Simulation summary

When rupture of the Si–O bond of Si(OH)2F-OSiH3 (a molecular model of SiO2) by H2PO4⁻-assisted water attack in aqueous medium (3 extra explicit H2O, [etchant] = 1 M, associative pathway) is calculated with ωB97M-V/SMD//B3LYP-D4 (remark: this method missed its lab check; in ωB97M-V/SMD it lies below a neighboring minimum, so is no barrier from that side), the Gibbs free energy of the second transition state (H transfer) relative to the separated reactants at 25 °C is 31.0 kJ mol⁻¹.

We ran ωB97M-V/C-PCM//B3LYP-D4 on the oxidation of the In–N bond in the InN cluster model InCl2(H2O)-NH2 by H2O2 in aqueous solution (multistep oxidation in 1 M etchant with 3 extra explicit solvent waters) (remark: this method missed its lab check; probably too high, as this functional overestimates saddles with a long O-O bond; includes the metal's uptake of water; the metal may hold too few waters) and found that its Gibbs energy of the second transition state relative to the separated reactants (In-O forms, N-O forms, In-N breaks and O-O breaks, 25 °C) is 123.3 kJ/mol.

We ran PBE0-D3(BJ)/SMD//B3LYP-D4 on Ta-O bond breaking by H2O2(aq), without O-O scission, in Ta2O5 modeled as a TaO(OH)2-OTaO(OH)2 cluster (microsolvated by 3 extra waters, 1 mol/L etchant, metal binds the entering ligand first) (remark: this method missed its lab check; in ωB97M-V/SMD it lies below a neighboring minimum, so is no barrier from that side; includes the metal's uptake of water; the metal may hold too few waters; forms with a further bridge, which can be much lower, were left out) and found that its Gibbs free energy of the second transition state (H transfer) relative to the separated reactants at 25 °C is -46.2 kJ mol⁻¹.

We ran ωB97M-V/SMD//B3LYP-D4 on acid hydrolysis of the Ga–P bond in the GaP cluster model Ga(OH)2(H2O)-PH2 by aqueous H3O⁺ (1 further explicit water, etchant at 1 mol/L, hydrolysis) (remark: this method missed its lab check; in ωB97M-V/SMD it lies below a neighboring minimum, so is no barrier from that side; includes the metal's uptake of water; the metal may hold too few waters; with so few waters the separated reactants lie too high, so the etchant seems too reactive) and found that its ΔG of TS2 vs. separated reactants (Ga–P cleavage, 25 °C) is -10.2 kJ mol⁻¹.

We ran ωB97M-V/SMD//B3LYP-D4 on acid hydrolysis of the Si–N bond in the silicon nitride cluster model Si(NHSiH3)2(NH2)-NH2 by H3O⁺ in aqueous solution (3 extra explicit H2O, [etchant] = 1 M, associative pathway) (remark: this method missed its lab check; in ωB97M-V/SMD it lies below a neighboring minimum, so is no barrier from that side) and found that its Gibbs free energy of the second transition state (H transfer) relative to the separated reactants at 25 °C is -2.3 kJ mol⁻¹.

We ran r2SCAN-D4/SMD//B3LYP-D4 on the aqueous cleavage of the Si-O bond of Si(CH3)2(OH)-OH (a cluster model of a low-k organosilicate) by HF (3 further explicit waters, etchant at 1 mol/L, associative path) (remark: this method missed its lab check; in ωB97M-V/SMD it lies below a neighboring minimum, so is no barrier from that side) and found that its G(TS2) − ΣG(isolated reactants) for Si–O bond breaking with 2 H transfers at 25 °C is 67.9 kJ mol⁻¹.

We ran r2SCAN-D4/SMD//B3LYP-D4 on the aqueous cleavage of the Si-O bond of Si(OH)2-O in the ring Si(OH)2O(Si(OH)2O) (a cluster model of strained SiO2) by water (model with 3 extra explicit waters, reacting associatively in pure water) (remark: this method missed its lab check; in ωB97M-V/SMD it lies below a neighboring minimum, so is no barrier from that side) and found that its Gibbs free energy of the second transition state (H transfer) relative to the separated reactants at 25 °C is -3.2 kJ mol⁻¹ and its ΔG(TS3, Si–O cleavage + H transfer) vs. separated reactants at 25 °C is -0.4 kJ mol⁻¹.

When Si–O bond cleavage in Si(OSiH3)2Cl-OSiH3 (a cluster model of SiO2) by HF2⁻ in aqueous solution (3 extra explicit H2O, [etchant] = 1 M, associative pathway) is calculated with PBE0-D3(BJ)/SMD//B3LYP-D4 (remark: this method missed its lab check; in ωB97M-V/SMD it lies below a neighboring minimum, so is no barrier from that side), the Gibbs free energy of the second transition state (H transfer) relative to the separated reactants at 25 °C is 36.2 kJ mol⁻¹.

When the aqueous cleavage of the Zn-O bond of Zn(OH)(H2O)2-OIn(OH)2(H2O) (a cluster model of an oxide of In, Ga, Zn or Sn, such as IGZO or ITO) by oxalic acid (microsolvated by 3 extra waters, 1 mol/L etchant, metal binds the entering ligand first) is calculated with r2SCAN-D4/SMD//B3LYP-D4 (remark: this method missed its lab check; the vibrations don't confirm a saddle; includes the metal's uptake of water; the metal may hold too few waters; forms with a further bridge, which can be much lower, were left out), the Gibbs free energy of TS2 (Zn–O bond formation) relative to the separated reactants at 25 °C is -72.7 kJ mol⁻¹.

When Si–N bond cleavage in Si(CH3)(NH2)2-NHSiH3 (a cluster model of SiCN) by HF2⁻ in aqueous solution (3 extra explicit H2O, [etchant] = 1 M, associative pathway) is calculated with LC-ωPBE-D3(BJ)/SMD//B3LYP-D4 (remark: this method missed its lab check; in ωB97M-V/SMD it lies below a neighboring minimum, so is no barrier from that side), the ΔG(TS2, 2 H transfers) vs. separated reactants at 25 °C is 48.0 kJ mol⁻¹ and the relative Gibbs energy of the third transition state (hydrogen transfer, 25 °C, separated reactants = 0) is 46.5 kJ mol⁻¹.

When hydrolysis of the Ge–Si bond in the SiGe cluster model GeH2(OH)-SiH3 by H2O in aqueous solution (model with 3 extra explicit waters, reacting directly in pure water without forming an adduct) is calculated with r2SCAN-D4/SMD//B3LYP-D4 (remark: this method missed its lab check; in ωB97M-V/SMD it lies below a neighboring minimum, so is no barrier from that side), the ΔG(TS2, 2 H transfers) vs. separated reactants at 25 °C is 130.8 kJ mol⁻¹.

When the aqueous oxidation of the Si-C bond of Si(OH)3-CH3 (a cluster model of a low-k organosilicate) by H2O2 with F⁻ (3 further explicit waters, etchant at 1 mol/L, its parts already together, multistep oxidation) is calculated with ωB97M-V/SMD//B3LYP-D4 (remark: this method missed its lab check; probably too high, as this functional overestimates saddles with a long O-O bond), the Gibbs energy of the second transition state relative to the separated reactants (C-O forms, Si-C breaks, O-O breaks and H transfer, 25 °C) is 166.7 kJ/mol.

When the splitting of the silicon model compound SiH2(SiH3)-SiH3 at the Si-Si bond by the F⁻ anion in water (3 extra explicit H2O, [etchant] = 1 M, associative pathway) is calculated with ωB97M-V/SMD//B3LYP-D4 (remark: this method missed its lab check; no saddle was found, so a constrained structure stands in for it), the ΔG(TS2, Si–Si cleavage) vs. separated reactants at 25 °C is 98.0 kJ mol⁻¹.

We ran ωB97M-V/C-PCM//B3LYP-D4 on the BF2-OSi(OH)3 + HF reaction in water (B–O cleavage, borosilicate glass cluster model) (3 extra explicit H2O, [etchant] = 1 M, associative pathway) (remark: this method missed its lab check; no saddle was found, so a constrained structure stands in for it) and found that its ΔG(separated reactants → TS2) for B–O bond cleavage with transfer of hydrogen at 25 °C is 43.2 kJ mol⁻¹.

When the aqueous cleavage of the Si-O bond of Si(CH2SiH3)(OH)2-OSiH3 (a cluster model of a low-k film or a silane's monolayer) by HF with H3O⁺ (3 further explicit waters, etchant at 1 mol/L, its parts already together, associative path) is calculated with LC-ωPBE-D3(BJ)/SMD//B3LYP-D4 (remark: this method missed its lab check; in ωB97M-V/SMD it lies below a neighboring minimum, so is no barrier from that side), the Gibbs free energy of the second transition state (H transfer) relative to the separated reactants at 25 °C is 31.1 kJ mol⁻¹, the ΔG_TS4 relative to the sum of the isolated reactants (H transfer, T = 25 °C) is 44.1 kJ mol⁻¹ and the Gibbs free energy at 25 °C of the fifth transition structure (breaking Si–O bond) referenced to the infinitely separated reactants is 49.7 kJ mol⁻¹.

When the breaking of the Ge-O bond in a cluster model of SiGe oxide, Ge(OH)2F-OSiH3, on reaction with HCl in the aqueous phase (extra explicit H2O: 3, etchant: 1 mol/L, preassociated, mechanism: associative) is calculated with ωB97M-V/C-PCM//B3LYP-D4 (remark: this method missed its lab check; in ωB97M-V/SMD it lies below a neighboring minimum, so is no barrier from that side), the Gibbs free energy of the second transition state (H transfer) relative to the separated reactants at 25 °C is 12.2 kJ mol⁻¹.

We ran r2SCAN-D4/SMD//B3LYP-D4 on hydrolysis of Si(CH2SiH3)(OH)2–NHSiH3 (a cluster mimicking SiCN) at the Si–N bond promoted by H3PO4(aq) (3 extra explicit H2O, [etchant] = 1 M, associative pathway) (remark: this method missed its lab check; in ωB97M-V/SMD it lies below a neighboring minimum, so is no barrier from that side) and found that its Gibbs free energy of the second transition state (H transfer) relative to the separated reactants at 25 °C is 16.9 kJ mol⁻¹.

We ran ωB97M-V/C-PCM//B3LYP-D4 on the oxidation of the Ga–N bond in the GaN cluster model GaCl2(H2O)-NH2 by H2O2 in aqueous solution (multistep oxidation in 1 M etchant with 3 extra explicit solvent waters) (remark: this method missed its lab check; probably too high, as this functional overestimates saddles with a long O-O bond; includes the metal's uptake of water; the metal may hold too few waters) and found that its Gibbs energy of the second transition state relative to the separated reactants (Ga-O forms, N-O forms, Ga-N breaks and O-O breaks, 25 °C) is 161.5 kJ/mol.

When the Ge wet-etch step modeled by Ge-Ge cleavage of the GeH2(GeH3)-GeH3 cluster with NH3 in water (reactants plus 3 explicit H2O, etchant conc. 1 M, direct non-adduct route) is calculated with LC-ωPBE-D3(BJ)/SMD//B3LYP-D4 (remark: this method missed its lab check; no saddle was found, so a constrained structure stands in for it), the Gibbs free energy of TS2 (Ge–O bond formation) relative to the separated reactants at 25 °C is 155.6 kJ mol⁻¹.

We ran LC-ωPBE-D3(BJ)/SMD//B3LYP-D4 on rupture of the Si–O bond of Si(OSiH3)F2-OSiH3 (a molecular model of SiO2) by H2PO4⁻-assisted water attack in aqueous medium (3 extra explicit H2O, [etchant] = 1 M, associative pathway) (remark: this method missed its lab check; in ωB97M-V/SMD it lies below a neighboring minimum, so is no barrier from that side) and found that its Gibbs free energy of the second transition state (H transfer) relative to the separated reactants at 25 °C is 18.2 kJ mol⁻¹ and its relative Gibbs energy of the third transition state (hydrogen transfer, 25 °C, separated reactants = 0) is 27.6 kJ mol⁻¹.

We ran r2SCAN-D4/SMD//B3LYP-D4 on aqueous Si–N bond cleavage in SiF3-NH2 (Si3N4 cluster model) by H2O with the assistance of H3PO4 (3 extra explicit H2O, [etchant] = 1 M, associative pathway) (remark: this method missed its lab check; in ωB97M-V/SMD it lies below a neighboring minimum, so is no barrier from that side) and found that its ΔG(TS2, 2 H transfers) vs. separated reactants at 25 °C is 5.5 kJ mol⁻¹.

When the oxidation of the Ga–P bond in the GaP cluster model GaCl2(H2O)-PH2 by H2O2 in aqueous solution (multistep oxidation in 1 M etchant with 3 extra explicit solvent waters) is calculated with PBE0-D3(BJ)/SMD//B3LYP-D4 (remark: this method missed its lab check; in ωB97M-V/SMD it lies below a neighboring minimum, so is no barrier from that side; includes the metal's uptake of water; the metal may hold too few waters), the Gibbs free energy of the second transition state (H transfer) relative to the separated reactants at 25 °C is -327.7 kJ mol⁻¹.

We ran ωB97M-V/SMD//B3LYP-D4 on hydrolysis of Si(GeH3)(OH)2–GeH3 (a cluster mimicking SiGe) at the Si–Ge bond promoted by HF(aq) (reactants plus 3 explicit H2O, etchant conc. 1 M, direct non-adduct route) (remark: this method missed its lab check; in ωB97M-V/SMD it lies below a neighboring minimum, so is no barrier from that side) and found that its ΔG(TS2, 2 H transfers) vs. separated reactants at 25 °C is 70.5 kJ mol⁻¹.

We ran PBE0-D3(BJ)/SMD//B3LYP-D4 on the Hf–O bond-breaking reaction of the HfO2 model cluster Hf(OH)3-OHf(OH)3 with AcOH in water (microsolvated by 3 extra waters, 1 mol/L etchant, metal binds the entering ligand first) (remark: this method missed its lab check; in ωB97M-V/SMD it lies below a neighboring minimum, so is no barrier from that side; includes the metal's uptake of water; the metal may hold too few waters; forms with a further bridge, which can be much lower, were left out) and found that its Gibbs free energy of the second transition state (H transfer) relative to the separated reactants at 25 °C is -86.3 kJ mol⁻¹.